{"compound": "(100) Ga3In2Y3O12 surface", "space_group": "Ia-3d", "method": "r2SCAN", "surface energy [J/m2]": 1.55}
{"compound": "ThCr2Si2C", "space_group": "P4/mmm", "system": "(001) surface", "method": "PBEsol", "surface energy [J/m2]": 2.06}
{"compound": "Cs2WO4 (caesium tungstate)", "space_group": "Pnma", "system": "(012) face", "method": "r²SCAN+rVV10", "remark": "perhaps lowered by a distortion", "surface energy [J/m2]": 0.38}
{"compound": "(111) FeTi surface", "space_group": "Pm-3m", "system": "spin polarization neglected", "method": "r2SCAN", "surface energy [J/m2]": 3.25}
{"compound": "(110) Rh2TeO6 surface", "space_group": "Pnnm", "method": "r²SCAN+U", "surface energy [J/m2]": 1.04}
{"compound": "Ba2LaSbO6", "space_group": "R-3", "system": "(01-12) surface", "method": "r2SCAN", "surface energy [J/m2]": 0.98}
{"compound": "CoGe2 (cobalt digermanide)", "space_group": "Cmce", "system": "(111) face, spin polarization neglected", "method": "r2SCAN", "surface energy [J/m2]": 1.19}
{"compound": "(112) CoLaGe3 surface", "space_group": "I4mm", "system": "spin polarization neglected", "method": "r2SCAN", "surface energy [J/m2]": 1.09}
{"compound": "(310) HgMg3Te4 surface", "space_group": "P-43m", "method": "r²SCAN+rVV10", "surface energy [J/m2]": 0.53}
{"compound": "AgGaTeSe", "space_group": "Cc", "system": "(221) surface", "method": "r²SCAN+rVV10", "surface energy [J/m2]": 0.46}
{"compound": "Sc3AgGa2", "space_group": "P-3m1", "system": "(10-12) surface", "method": "r2SCAN", "surface energy [J/m2]": 1.63}
{"compound": "(331) AgCu4Zr surface", "space_group": "F-43m", "method": "PBEsol", "surface energy [J/m2]": 2.01}
{"compound": "(010) CdHgO2 surface", "space_group": "C2/m", "method": "r2SCAN", "surface energy [J/m2]": 0.65}
{"compound": "(130) Al2CoHf surface", "space_group": "Cmcm", "system": "spin polarization neglected", "method": "r2SCAN", "surface energy [J/m2]": 2.11}
{"compound": "defect chalcopyrite HgGa2S4", "space_group": "I-4", "system": "(100) surface", "method": "r2SCAN", "surface energy [J/m2]": 0.46}
{"compound": "(221) NbHf2Si2 surface", "space_group": "P4/mbm", "method": "r2SCAN", "surface energy [J/m2]": 2.38}